Calculated properties

With r2SCAN+SOC, we obtain for RhMg2Ca [Pnma, #62] an electronic DOS in a window of about ±0.4 eV centered on the Fermi energy of 0.481 states/eV per atom.

With optB88-vdW, we obtain for Pd2Ge3 [Pnma, #62] an electronic DOS in a window of about ±0.4 eV centered on the Fermi energy of 0.257 states/eV per atom.

With r2SCAN, we obtain for La3N2S [P-3m1, #164] an electronic DOS in a window of about ±0.4 eV centered on the Fermi energy of 0.264 states/eV per atom.

With PBEsol, we obtain for Cu2MgCaP2 [P-3m1, #164] an electronic DOS in a window of about ±0.4 eV centered on the Fermi energy of 0.104 states/eV per atom.